Calculated properties

When a carbon–silicon divacancy (V$_{C}$–V$_{Si}$) in 3C-SiC (in its lowest form at each charge) is calculated with DD-r²SCAN (remark: not checked against measurements), the relaxation volume (charge -1, Fermi level at the valence band top) is -1.0 Å³, the relaxation volume (charge -1, Fermi level at the conduction band bottom) is -0.7 Å³, the slope of the formation energy with tensile biaxial strain in the (001) plane (charge -1, Fermi level at the valence band top, minimum over orientations) is -29 meV/%, the slope of the formation energy with tensile biaxial strain in the (001) plane (charge -1, Fermi level at the valence band top, maximum over orientations) is 43 meV/%, the slope of the formation energy with tensile strain under uniaxial stress along [110] (charge -1, Fermi level at the valence band top, minimum over orientations) is -24 meV/% and the slope of the formation energy with tensile strain under uniaxial stress along [110] (charge -1, Fermi level at the valence band top, maximum over orientations) is 49 meV/%.
When titanium incorporated on the hafnium sublattice next to an oxygen self-interstitial (Ti$_{Hf}$–O$_{i}$) in polar orthorhombic HfO$_{2}$ [Pca2$_{1}$, orthorhombic] (in its lowest form at each charge) is calculated with DD-r²SCAN (remark: not checked against measurements), the relaxation volume (charge -2, Fermi level at the valence band top) is 5.4 Å³, the relaxation volume (charge -2, Fermi level at the conduction band bottom) is 1.7 Å³, the slope of the formation energy with tensile biaxial strain in the (001) plane (charge -2, Fermi level at the valence band top) is 35 meV/% and the slope of the formation energy with tensile strain under uniaxial stress along [100] (charge -2, Fermi level at the valence band top) is 48 meV/%.
When F on O's site in alpha-quartz SiO2 [P3221] (in its lowest form at each charge) is calculated with DD-r²SCAN (remark: not checked against measurements), the relaxation volume (charge -1, Fermi level at the valence band top) is -0.3 Å³, the relaxation volume (charge -1, Fermi level at the conduction band bottom) is -20.9 Å³, the slope of the formation energy with tensile biaxial strain in the (001) plane (charge -1, Fermi level at the valence band top) is -12 meV/%, the slope of the formation energy with tensile strain under uniaxial stress along [100] (charge -1, Fermi level at the valence band top, minimum over orientations) is -18 meV/% and the slope of the formation energy with tensile strain under uniaxial stress along [100] (charge -1, Fermi level at the valence band top, maximum over orientations) is 8 meV/%.
When a substitutional boron impurity next to a substitutional gallium impurity (B$_{Si}$–Ga$_{Si}$) in diamond cubic Si [Fd$\bar{3}$m, cubic] (in its lowest form at each charge) is calculated with DFT-r2SCAN (remark: the pair may not be bound), the relaxation volume (charge -2, Fermi level at the valence band top) is -14.8 Å³, the relaxation volume (charge -2, Fermi level at the conduction band bottom) is -9.1 Å³, the slope of the formation energy with tensile biaxial strain in the (001) plane (charge -2, Fermi level at the valence band top) is 113 meV/%, the slope of the formation energy with tensile strain under uniaxial stress along [110] (charge -2, Fermi level at the valence band top, minimum over orientations) is 50 meV/% and the slope of the formation energy with tensile strain under uniaxial stress along [110] (charge -2, Fermi level at the valence band top, maximum over orientations) is 55 meV/%.